the gas-phase protolysis MoOCl3 + (CH3)2NNH2 → MoO(CH3N(CH3)NH)Cl2 + HCl was studied in transition-state theory with Eckart tunneling on PW6B95-D3(BJ)//ωB97X-D3(BJ) (remark: the same calculation in ωB97M-V missed its lab check on rates; overstated, as the saddle lies below the reactants), where its log₁₀ of the second-order rate constant (cm³ molecule⁻¹ s⁻¹) in the infinite-pressure limit at 100 °C equals -13.8, its log₁₀ of the second-order rate constant (cm³ molecule⁻¹ s⁻¹) in the infinite-pressure limit at 200 °C equals -14.3, its log₁₀ of the second-order rate constant (cm³ molecule⁻¹ s⁻¹) in the infinite-pressure limit at 300 °C equals -14.5 and its log₁₀ of the second-order rate constant (cm³ molecule⁻¹ s⁻¹) in the infinite-pressure limit at 400 °C equals -14.7.

Within transition-state theory with Eckart tunneling on PW6B95-D3(BJ)//ωB97X-D3(BJ), the homogeneous gas reaction in which RhF6 and SiCl4 swap ligands to yield RhClF5 and SiCl3F (remark: not checked against measurements; in ωB97M-V at 300 °C it's limited by collisions, so only an upper bound; overstated, as the saddle lies below the reactants; a second search found a slower path, over a saddle) is found to have a log₁₀ of the second-order rate constant (cm³ molecule⁻¹ s⁻¹) in the infinite-pressure limit at 100 °C of -9.6, a log₁₀ of the second-order rate constant (cm³ molecule⁻¹ s⁻¹) in the infinite-pressure limit at 200 °C of -9.6, a log₁₀ of the second-order rate constant (cm³ molecule⁻¹ s⁻¹) in the infinite-pressure limit at 300 °C of -9.7 and a log₁₀ of the second-order rate constant (cm³ molecule⁻¹ s⁻¹) in the infinite-pressure limit at 400 °C of -10.0.

Within transition-state theory with Eckart tunneling on PW6B95-D3(BJ)//ωB97X-D3(BJ), the gas-phase protolysis TaH2(NH2)Cp2 + NH3 → TaH(NH2)2Cp2 + H2 (remark: the same calculation in ωB97M-V missed its lab check on rates) is found to have a log₁₀ of the second-order rate constant (cm³ molecule⁻¹ s⁻¹) in the infinite-pressure limit at 100 °C of -31.8, a log₁₀ of the second-order rate constant (cm³ molecule⁻¹ s⁻¹) in the infinite-pressure limit at 200 °C of -27.8, a log₁₀ of the second-order rate constant (cm³ molecule⁻¹ s⁻¹) in the infinite-pressure limit at 300 °C of -25.2 and a log₁₀ of the second-order rate constant (cm³ molecule⁻¹ s⁻¹) in the infinite-pressure limit at 400 °C of -23.3.

Within transition-state theory with Eckart tunneling on r²SCAN-D4//ωB97X-D3(BJ), the gas-phase proton-transfer reaction Ti(CH3O)F3 + CH3OH → Ti(CH3O)2F2 + HF (remark: the same calculation in ωB97M-V missed its lab check on rates) is found to have a log₁₀ of the second-order rate constant (cm³ molecule⁻¹ s⁻¹) in the infinite-pressure limit at 100 °C of -15.8, a log₁₀ of the second-order rate constant (cm³ molecule⁻¹ s⁻¹) in the infinite-pressure limit at 200 °C of -15.5, a log₁₀ of the second-order rate constant (cm³ molecule⁻¹ s⁻¹) in the infinite-pressure limit at 300 °C of -15.2 and a log₁₀ of the second-order rate constant (cm³ molecule⁻¹ s⁻¹) in the infinite-pressure limit at 400 °C of -15.0.

Within transition-state theory with Eckart tunneling on ωB97M-V//ωB97X-D3(BJ), the homogeneous gas reaction in which Ti(CH3)Cl3 and BCl3 swap ligands to yield TiCl4 and BCl2CH3 (remark: not checked against measurements) is found to have a log₁₀ of the second-order rate constant (cm³ molecule⁻¹ s⁻¹) in the infinite-pressure limit at 100 °C of -26.7, a log₁₀ of the second-order rate constant (cm³ molecule⁻¹ s⁻¹) in the infinite-pressure limit at 200 °C of -24.3, a log₁₀ of the second-order rate constant (cm³ molecule⁻¹ s⁻¹) in the infinite-pressure limit at 300 °C of -22.8 and a log₁₀ of the second-order rate constant (cm³ molecule⁻¹ s⁻¹) in the infinite-pressure limit at 400 °C of -21.6.

the abstraction reaction WF6 + GeH3 → WF5 + GeH3F in the gas phase was studied in transition-state theory with Eckart tunneling on ωB97M-V//ωB97X-D3(BJ) (remark: not checked against measurements; strong spin-orbit coupling is left out), where its log₁₀ of the second-order rate constant (cm³ molecule⁻¹ s⁻¹) in the infinite-pressure limit at 100 °C equals -14.0, its log₁₀ of the second-order rate constant (cm³ molecule⁻¹ s⁻¹) in the infinite-pressure limit at 200 °C equals -13.5, its log₁₀ of the second-order rate constant (cm³ molecule⁻¹ s⁻¹) in the infinite-pressure limit at 300 °C equals -13.2 and its log₁₀ of the second-order rate constant (cm³ molecule⁻¹ s⁻¹) in the infinite-pressure limit at 400 °C equals -13.0.

the gas-phase ligand exchange Ni(CH2CHCH2)Cp + SiF4 → NiCpF + SiF3CH2CHCH2 was studied in transition-state theory with Eckart tunneling on PW6B95-D3(BJ)//ωB97X-D3(BJ) (remark: not checked against measurements; needs a change of spin, so may be far slower; another path, which needs no crossing of spins, may set the rate), where its common logarithm of the limiting high-pressure second-order rate constant in cm³/(molecule·s) at 100 °C via the triplet pathway equals -26.8, its common logarithm of the limiting high-pressure second-order rate constant in cm³/(molecule·s) at 200 °C via the triplet pathway equals -24.0, its common logarithm of the limiting high-pressure second-order rate constant in cm³/(molecule·s) at 300 °C via the triplet pathway equals -22.2 and its common logarithm of the limiting high-pressure second-order rate constant in cm³/(molecule·s) at 400 °C via the triplet pathway equals -20.9.

the abstraction reaction GeCl4 + GeH3 → GeCl3 + GeH3Cl in the gas phase was studied in transition-state theory with Eckart tunneling on PW6B95-D3(BJ)//ωB97X-D3(BJ), where its log₁₀ of the second-order rate constant (cm³ molecule⁻¹ s⁻¹) in the infinite-pressure limit at 100 °C equals -14.4, its log₁₀ of the second-order rate constant (cm³ molecule⁻¹ s⁻¹) in the infinite-pressure limit at 200 °C equals -14.0, its log₁₀ of the second-order rate constant (cm³ molecule⁻¹ s⁻¹) in the infinite-pressure limit at 300 °C equals -13.7 and its log₁₀ of the second-order rate constant (cm³ molecule⁻¹ s⁻¹) in the infinite-pressure limit at 400 °C equals -13.5.

Within transition-state theory with Eckart tunneling on r²SCAN-D4//ωB97X-D3(BJ), the homogeneous gas reaction in which ScBr3 and SiH2I2 swap ligands to yield ScBr2I and SiH2BrI (remark: not checked against measurements) is found to have a log₁₀ of the second-order rate constant (cm³ molecule⁻¹ s⁻¹) in the infinite-pressure limit at 100 °C of -17.2, a log₁₀ of the second-order rate constant (cm³ molecule⁻¹ s⁻¹) in the infinite-pressure limit at 200 °C of -16.8, a log₁₀ of the second-order rate constant (cm³ molecule⁻¹ s⁻¹) in the infinite-pressure limit at 300 °C of -16.5 and a log₁₀ of the second-order rate constant (cm³ molecule⁻¹ s⁻¹) in the infinite-pressure limit at 400 °C of -16.3.

vapor-phase SiHCl insertion into a bond of HfF4 producing Hf(SiHClF)F3 was studied in transition-state theory with Eckart tunneling on r²SCAN-D4//ωB97X-D3(BJ) (remark: the same calculation in ωB97M-V missed its lab check on rates; in ωB97M-V at 300 °C it's limited by collisions, so only an upper bound; overstated, as the saddle lies below the reactants; may be far slower at low pressure), where its log₁₀ of the second-order rate constant (cm³ molecule⁻¹ s⁻¹) in the infinite-pressure limit at 100 °C equals -9.5, its log₁₀ of the second-order rate constant (cm³ molecule⁻¹ s⁻¹) in the infinite-pressure limit at 200 °C equals -9.5, its log₁₀ of the second-order rate constant (cm³ molecule⁻¹ s⁻¹) in the infinite-pressure limit at 300 °C equals -9.4 and its log₁₀ of the second-order rate constant (cm³ molecule⁻¹ s⁻¹) in the infinite-pressure limit at 400 °C equals -9.4.

the homogeneous gas reaction in which PtF6 and TiCl4 swap ligands to yield PtClF5 and TiCl3F was studied in transition-state theory with Eckart tunneling on PBE0-D3(BJ)//ωB97X-D3(BJ) (remark: not checked against measurements; in ωB97M-V at 300 °C it's limited by collisions, so only an upper bound; overstated, as the saddle lies below the reactants; the pair may be trapped as a complex; strong spin-orbit coupling is left out), where its log₁₀ of the second-order rate constant (cm³ molecule⁻¹ s⁻¹) in the infinite-pressure limit at 100 °C equals -10.1, its log₁₀ of the second-order rate constant (cm³ molecule⁻¹ s⁻¹) in the infinite-pressure limit at 200 °C equals -10.7, its log₁₀ of the second-order rate constant (cm³ molecule⁻¹ s⁻¹) in the infinite-pressure limit at 300 °C equals -11.2 and its log₁₀ of the second-order rate constant (cm³ molecule⁻¹ s⁻¹) in the infinite-pressure limit at 400 °C equals -11.5.

the gas-phase proton-transfer reaction Rh(CH3O)2Cl + CH3OH → Rh(CH3O)3 + HCl was studied in transition-state theory with Eckart tunneling on r²SCAN-D4//ωB97X-D3(BJ) (remark: the same calculation in ωB97M-V missed its lab check on rates), where its log₁₀ of the second-order rate constant (cm³ molecule⁻¹ s⁻¹) in the infinite-pressure limit at 100 °C equals -20.1, its log₁₀ of the second-order rate constant (cm³ molecule⁻¹ s⁻¹) in the infinite-pressure limit at 200 °C equals -18.9, its log₁₀ of the second-order rate constant (cm³ molecule⁻¹ s⁻¹) in the infinite-pressure limit at 300 °C equals -18.1 and its log₁₀ of the second-order rate constant (cm³ molecule⁻¹ s⁻¹) in the infinite-pressure limit at 400 °C equals -17.5.

Within transition-state theory with Eckart tunneling on PW6B95-D3(BJ)//ωB97X-D3(BJ), the gas-phase proton-transfer reaction Ti(NH2)2Cl2 + NH3 → Ti(NH2)3Cl + HCl (remark: the same calculation in ωB97M-V missed its lab check on rates) is found to have a log₁₀ of the second-order rate constant (cm³ molecule⁻¹ s⁻¹) in the infinite-pressure limit at 100 °C of -22.3, a log₁₀ of the second-order rate constant (cm³ molecule⁻¹ s⁻¹) in the infinite-pressure limit at 200 °C of -20.4, a log₁₀ of the second-order rate constant (cm³ molecule⁻¹ s⁻¹) in the infinite-pressure limit at 300 °C of -19.2 and a log₁₀ of the second-order rate constant (cm³ molecule⁻¹ s⁻¹) in the infinite-pressure limit at 400 °C of -18.3.

Within transition-state theory with Eckart tunneling on PBE0-D3(BJ)//ωB97X-D3(BJ), the gas-phase insertion YCl3 + SiF2 → Y(SiClF2)Cl2 (remark: the same calculation in ωB97M-V missed its lab check on rates; overstated, as the saddle lies below the reactants; may be far slower at low pressure) is found to have a log₁₀ of the second-order rate constant (cm³ molecule⁻¹ s⁻¹) in the infinite-pressure limit at 100 °C of -10.6, a log₁₀ of the second-order rate constant (cm³ molecule⁻¹ s⁻¹) in the infinite-pressure limit at 200 °C of -11.4, a log₁₀ of the second-order rate constant (cm³ molecule⁻¹ s⁻¹) in the infinite-pressure limit at 300 °C of -11.9 and a log₁₀ of the second-order rate constant (cm³ molecule⁻¹ s⁻¹) in the infinite-pressure limit at 400 °C of -12.2.

Within transition-state theory with Eckart tunneling on PW6B95-D3(BJ)//ωB97X-D3(BJ), the gas-phase proton-transfer reaction SiH2Cl2 + CH3SH → SiHCl2SCH3 + H2 (remark: the same calculation in ωB97M-V missed its lab check on rates) is found to have a log₁₀ of the second-order rate constant (cm³ molecule⁻¹ s⁻¹) in the infinite-pressure limit at 100 °C of -37.3, a log₁₀ of the second-order rate constant (cm³ molecule⁻¹ s⁻¹) in the infinite-pressure limit at 200 °C of -32.6, a log₁₀ of the second-order rate constant (cm³ molecule⁻¹ s⁻¹) in the infinite-pressure limit at 300 °C of -29.4 and a log₁₀ of the second-order rate constant (cm³ molecule⁻¹ s⁻¹) in the infinite-pressure limit at 400 °C of -27.1.

Within transition-state theory with Eckart tunneling on r²SCAN-D4//ωB97X-D3(BJ), the homogeneous gas reaction in which MoO(CH3)3Cl and Al(CH3)3 swap ligands to yield MoO(CH3)4 and Al(CH3)2Cl (remark: not checked against measurements; a lower saddle may exist; overstated, as the saddle lies below the reactants) is found to have a log₁₀ of the second-order rate constant (cm³ molecule⁻¹ s⁻¹) in the infinite-pressure limit at 100 °C of -13.0, a log₁₀ of the second-order rate constant (cm³ molecule⁻¹ s⁻¹) in the infinite-pressure limit at 200 °C of -13.5, a log₁₀ of the second-order rate constant (cm³ molecule⁻¹ s⁻¹) in the infinite-pressure limit at 300 °C of -13.8 and a log₁₀ of the second-order rate constant (cm³ molecule⁻¹ s⁻¹) in the infinite-pressure limit at 400 °C of -14.0.

Within transition-state theory with Eckart tunneling on PBE0-D3(BJ)//ωB97X-D3(BJ), the gas-phase abstraction reaction between Sb(N(CH3)2)3 and hydrogen atoms producing Sb(CH3NCH2)(N(CH3)2)2 plus H2 is found to have a log₁₀ of the second-order rate constant (cm³ molecule⁻¹ s⁻¹) in the infinite-pressure limit at 100 °C of -10.3, a log₁₀ of the second-order rate constant (cm³ molecule⁻¹ s⁻¹) in the infinite-pressure limit at 200 °C of -10.3, a log₁₀ of the second-order rate constant (cm³ molecule⁻¹ s⁻¹) in the infinite-pressure limit at 300 °C of -10.3 and a log₁₀ of the second-order rate constant (cm³ molecule⁻¹ s⁻¹) in the infinite-pressure limit at 400 °C of -10.3.

Within transition-state theory with Eckart tunneling on PBE0-D3(BJ)//ωB97X-D3(BJ), the homogeneous gas reaction in which HfI4 and BCl3 swap ligands to yield HfClI3 and BCl2I (remark: not checked against measurements) is found to have a log₁₀ of the second-order rate constant (cm³ molecule⁻¹ s⁻¹) in the infinite-pressure limit at 100 °C of -17.7, a log₁₀ of the second-order rate constant (cm³ molecule⁻¹ s⁻¹) in the infinite-pressure limit at 200 °C of -16.9, a log₁₀ of the second-order rate constant (cm³ molecule⁻¹ s⁻¹) in the infinite-pressure limit at 300 °C of -16.5 and a log₁₀ of the second-order rate constant (cm³ molecule⁻¹ s⁻¹) in the infinite-pressure limit at 400 °C of -16.1.

Within transition-state theory with Eckart tunneling on r²SCAN-D4//ωB97X-D3(BJ), the gas-phase proton-transfer reaction Mo(CH2CHCH2)4 + HCl → Mo(CH2CHCH2)3Cl + CH3CHCH2 (remark: the same calculation in ωB97M-V missed its lab check on rates) is found to have a log₁₀ of the second-order rate constant (cm³ molecule⁻¹ s⁻¹) in the infinite-pressure limit at 100 °C of -22.3, a log₁₀ of the second-order rate constant (cm³ molecule⁻¹ s⁻¹) in the infinite-pressure limit at 200 °C of -20.3, a log₁₀ of the second-order rate constant (cm³ molecule⁻¹ s⁻¹) in the infinite-pressure limit at 300 °C of -19.0 and a log₁₀ of the second-order rate constant (cm³ molecule⁻¹ s⁻¹) in the infinite-pressure limit at 400 °C of -18.0.

the gas-phase proton-transfer reaction WO(OH)3Cl + H2O → WO(OH)4 + HCl was studied in transition-state theory with Eckart tunneling on ωB97M-V//ωB97X-D3(BJ) (remark: this method missed its lab check on rates), where its log₁₀ of the second-order rate constant (cm³ molecule⁻¹ s⁻¹) in the infinite-pressure limit at 100 °C equals -14.9, its log₁₀ of the second-order rate constant (cm³ molecule⁻¹ s⁻¹) in the infinite-pressure limit at 200 °C equals -14.7, its log₁₀ of the second-order rate constant (cm³ molecule⁻¹ s⁻¹) in the infinite-pressure limit at 300 °C equals -14.5 and its log₁₀ of the second-order rate constant (cm³ molecule⁻¹ s⁻¹) in the infinite-pressure limit at 400 °C equals -14.4.

Within transition-state theory with Eckart tunneling on ωB97M-V//ωB97X-D3(BJ), the gas-phase protolysis WH2Cp2 + PH3 → WH2(PH2)Cp + CpH (remark: this method missed its lab check on rates) is found to have a log₁₀ of the second-order rate constant (cm³ molecule⁻¹ s⁻¹) in the infinite-pressure limit at 100 °C of -40.8, a log₁₀ of the second-order rate constant (cm³ molecule⁻¹ s⁻¹) in the infinite-pressure limit at 200 °C of -35.0, a log₁₀ of the second-order rate constant (cm³ molecule⁻¹ s⁻¹) in the infinite-pressure limit at 300 °C of -31.2 and a log₁₀ of the second-order rate constant (cm³ molecule⁻¹ s⁻¹) in the infinite-pressure limit at 400 °C of -28.5.

the gas-phase oxidative addition Ru(PhEt) + HF → RuH(PhEt)F (PhEt: ethylbenzene) was studied in transition-state theory with Eckart tunneling on PW6B95-D3(BJ)//ωB97X-D3(BJ) (ωB97X-V for some structures) (remark: the same calculation in ωB97M-V missed its lab check on rates; needs a change of spin, so may be far slower; may be far slower at low pressure; a path in another spin may be far faster), where its common logarithm of the limiting high-pressure second-order rate constant in cm³/(molecule·s) at 100 °C via the triplet pathway equals -16.6, its common logarithm of the limiting high-pressure second-order rate constant in cm³/(molecule·s) at 200 °C via the triplet pathway equals -15.8, its common logarithm of the limiting high-pressure second-order rate constant in cm³/(molecule·s) at 300 °C via the triplet pathway equals -15.1 and its common logarithm of the limiting high-pressure second-order rate constant in cm³/(molecule·s) at 400 °C via the triplet pathway equals -14.7.

Within transition-state theory with Eckart tunneling on PW6B95-D3(BJ)//ωB97X-D3(BJ), the gas-phase proton-transfer reaction WH(O)2Cl + H2 → WH2(O)2 + HCl (remark: the same calculation in ωB97M-V missed its lab check on rates) is found to have a log₁₀ of the second-order rate constant (cm³ molecule⁻¹ s⁻¹) in the infinite-pressure limit at 100 °C of -31.4, a log₁₀ of the second-order rate constant (cm³ molecule⁻¹ s⁻¹) in the infinite-pressure limit at 200 °C of -27.4, a log₁₀ of the second-order rate constant (cm³ molecule⁻¹ s⁻¹) in the infinite-pressure limit at 300 °C of -24.7 and a log₁₀ of the second-order rate constant (cm³ molecule⁻¹ s⁻¹) in the infinite-pressure limit at 400 °C of -22.8.

Within transition-state theory with Eckart tunneling on PBE0-D3(BJ)//ωB97X-D3(BJ), the gas-phase oxidative insertion of Rh(Me-amd)(CO)2 into CH3OH to form RhH(Me-amd)(CH3O)(CO)2 (Me-amd: N,N'-dimethylacetamidinate) (remark: the same calculation in ωB97M-V missed its lab check on rates; may be far slower at low pressure) is found to have a log₁₀ of the second-order rate constant (cm³ molecule⁻¹ s⁻¹) in the infinite-pressure limit at 100 °C of -38.8, a log₁₀ of the second-order rate constant (cm³ molecule⁻¹ s⁻¹) in the infinite-pressure limit at 200 °C of -33.7, a log₁₀ of the second-order rate constant (cm³ molecule⁻¹ s⁻¹) in the infinite-pressure limit at 300 °C of -30.4 and a log₁₀ of the second-order rate constant (cm³ molecule⁻¹ s⁻¹) in the infinite-pressure limit at 400 °C of -28.0.